Crystal; Case; Theory; Remark; Bader charge of the reacting Cu atom at the transition state [e]; Bader charge of the reacting S atom at the transition state [e]; Bader charge of the reacting F atom at the transition state [e]
clean Cu(111) surface; etch step SF6(g) → F (on 2 Cu) + F (on 3 Cu) + SF4 (on 1 Cu), where the SF4 is held only through its F, with no bond from its S to the surface (SF6 breaking its S-F bond), surface area of 0.88 nm² per cell; r2SCAN+rVV10; a structure isn't fully relaxed; 0.11; 3.23; -0.60